r2SCAN+rVV10 run on trigonal Sn2ZrS4Te2 (space group P-3m1), at 4 gigapascals finished: volume = 24 Å³/atom
PBEsol run on TaPd (space group P4/nmm) finished: density of states within about 0.2 eV of the Fermi level = 0.561 states/eV per atom, mean Fermi velocity = 4.700 10⁵ m/s
WC run on Ti2MoCu (space group Fm-3m) finished: theoretical band gap = 0.0 eV
rev-vdW-DF2 run on monoclinic PdPbS4 (space group P2/m), lattice fixed to that of PdSnS4 finished: mean distance to the nearest neighbour = 2.454 Å, mean distance from the Pb site to its 6 nearest neighbours = 2.665 Å
r2SCAN+rVV10 run on rhombohedral BaCa3Au6Cu2 (space group R3m) finished: density of states within about 0.4 eV of the Fermi level = 0.495 states/eV per atom
r2SCAN run on Hf3NbO8 (space group Cmmm) finished: longest distance from Nb to its first shell of neighbours = 2.172 Å
PBEsol run on CsPrS2 (space group R-3m), at 1 GPa (remark: doubtful) finished: density of states within about 0.2 eV of the Fermi level = 1.609 states/eV per atom
HSE06 run on triclinic Ag2CdSiSTe3 (space group P1), P1 chemical order, 50% hetero-pairs finished: volume = 29 Å³/atom
SG4 run on monoclinic Ga4TiO8 (space group C2/m), +4.5% shear, axes [001] and [010] finished: theoretical band gap = 2.5 eV
PBEsol run on Pt6Mn5Cu (space group C2/m) (remark: not the ground state) finished: mean distance from the Cu site to its 12 nearest neighbours = 2.731 Å
EV93 run on MgBe4SSe4 (space group R3m), +3% biaxial strain in the (10-10) plane, other dimensions held finished: theoretical band gap = 2.7 eV
SCAN+rVV10 run on cubic MgTiFe4 (space group F-43m) (remark: doubtful) finished: density of states within about 0.2 eV of the Fermi level = 0.741 states/eV per atom, spin polarisation near the Fermi level = -22.04 %, largest spin moment on one atom = 2.020 μB
r2SCAN run on CuCNS (space group P63mc) finished: hole mass (harmonic mean over directions) = 0.789 m_e
PET-OMat-S (machine-learned potential) run on trigonal AgPdAu2In (space group P3m1) finished: shear modulus (Hill average) = 11.29 GPa, Young's modulus (Hill average) = 32.61 GPa, elastic constant C11 = 116.0 GPa, elastic constant C12 = 94.77 GPa, elastic constant C13 = 70.16 GPa, elastic constant C33 = 167.8 GPa
r2SCAN run on monoclinic EuTaO4 (space group C2/c) finished: largest spin moment on one atom = 5.850 μB
PET-MAD-S 1.6 (machine-learned potential) run on orthorhombic AgPb2GaS4 (space group Pmn2_1) (remark: without LO-TO splitting) finished: top optical phonon = 347 cm-1